Simulation summary

crystal & space group & functional & result \\
\hline
Br3Eu2I & No. 186 & r2SCAN+rVV10 & hole mass (in the ab plane) 17 m_e \\
C4H3BrClN3 & No. 14 & r2SCAN+rVV10 & hole mass (along b) 2.3 m_e; hole mass (at 23° from a) 4.7 m_e; hole mass (along [101]) 12 m_e \\